amorphous Ga-Zn-O with Ga:Zn = 5:1, O atom (bonded to 3 Ga; 2.86 Å from the defect) at an O vacancy with one H 2.2 Å away (charge -1; as H on metal; the missing O was bonded to 2 Ga and 1 Zn; the metals nearest to the vacant site are Ga at 1.6 Å, Ga at 1.7 Å, Zn at 2.4 Å, Ga at 3.0 Å and Ga at 3.1 Å) by HSE06 on r²SCAN geometries (remark: such values missed their lab check; a learned potential made the glass; metals trap two of the electrons) -> ¹⁷O QCC (C_Q) 6.00 MHz
amorphous Ga-Zn-O with Ga:Zn = 1:1, O atom (bonded to 2 Ga and 2 Zn; 3.75 Å from the defect) at interstitial H (charge +1; as a hydroxyl; nearest metals Ga at 2.3 Å, Zn at 2.4 Å, Zn at 2.5 Å, Ga at 2.7 Å and Ga at 2.8 Å) by HSE06 on r²SCAN geometries (remark: such values missed their lab check; a learned potential made the glass; the sign means little, as η is near 1) -> ¹⁷O QCC (C_Q) -3.75 MHz